Q: What does r2SCAN give for orthorhombic Au4Ge (Cmmm, #65)?
A: The plasma frequency ωp is 7.48 eV, the √⟨v_F²⟩ is 10.9 ×10⁵ m/s, the resistivity–mean free path product (ρλ) is 10.0 ×10⁻¹⁶ Ω m², the min. plasma freq. is 7.19 eV, the maximum plasma frequency is 7.69 eV and the product of bulk resistivity and mean free path (ρ0λ) along the optimal axis is 9.73 ×10⁻¹⁶ Ω m².

Q: What does r2SCAN give for Ag13Ga2 (P-1)?
A: The product of resistivity and electron mean free path along the least favourable axis is 13.4 ×10⁻¹⁶ Ω m².

Q: What does r²SCAN+rVV10 give for Ga2Te5 (Cmc21)?
A: The ratio of bulk modulus to shear modulus is 1.62, the compressional wave velocity is 2.55 km s⁻¹, the transverse sound velocity is 1.48 km s⁻¹, the Debye sound velocity vD is 1.65 km s⁻¹, the Debye characteristic temperature is 154 K and the κ_min is 0.30 W/(m·K).

Q: What does r2SCAN give for triclinic Ca3Mg5Si8O24 (P1, #1)?
A: The volume is 10.9 Å3/atom.

Q: What does r2SCAN give for Ti2NbGe (P4/mmm)?
A: The Vzz(Ti) is -4.34 ×10²¹ V/m², the quadrupole asymmetry parameter for titanium is 0.09, the absolute value of eQV_zz/h at the titanium nucleus is 25.9 MHz, the maximum titanium nuclear quadrupole resonance (NQR) frequency is 5.56 MHz, the Vzz(Nb) is -6.31 ×10²¹ V/m² and the quadrupole asymmetry parameter for niobium is 0.00.

Task: estimate the r2SCAN result for cubic NaMgRhH6 (F-43m, #216).
Answer: electron band mass 0.50 m_0

Q: What does r2SCAN give for monoclinic RbKAgH3 (P21/m, #11)?
A: The occupation n_4p per Rb atom is 6.0, the mean energy of the filled rubidium 4p states measured from the valence band edge is -10.37 eV, the occupation n_3p per K atom is 6.0, the mean energy of the filled potassium 3p states measured from the valence band edge is -12.88 eV, the occupation n_4d per Ag atom is 9.8 and the mean energy of the filled silver 4d states measured from the valence band edge is -2.75 eV.

Task: estimate the r2SCAN result for monoclinic HgCdO2 (C2/m, #12).
Answer: n-type DOS effective mass 0.39 m_0, effective density of states in the conduction band at room temperature 6.1e+18 per cm³, spacing of the two lowest CBs 3.97 eV, effective mass of holes 1.3 m_0, effective hole mass for density of states calculations 3.8 m_0 and effective density of states in the valence band at room temperature 1.9e+20 per cm³